* strontium calcium nitride SrCa2N2 (P-3m1, no. 164): PET-OMat-S (machine-learned potential) (remark: without LO-TO splitting) ω_max(Γ) 378 cm-1
* MgYAl intermetallic (P31m, no. 157), Ga incorporated on the Al sublattice (Ga_Al) (next to 3 Mg and 6 Y), 1/9 substitution: DFT (PBEsol) substitution energy -0.6 eV
* Ni2CuZn5 intermetallic (I4/mmm, no. 139), Li incorporated on the Cu sublattice (Li_Cu), 1/4 substitution: SevenNet-0 (machine-learned potential) substitution energy -0.2 eV
* Y3NO3 (R-3m, no. 166), neutral vacant Y site (Vac_Y) (next to 2 N and 4 O), 28-atom supercell, referenced to the pure elements: DFT (PBEsol) ΔEf 9.8 eV